Calculated properties

Ac1 Ba1 O6 Sc1 Zr1 in C2/m was studied in HSE, where its band gap by HSE06 equals 5.07 eV.
Within HSE, Ir6 O19 Sr4 in I23 is found to have a band gap by HSE06 of 0.00 eV.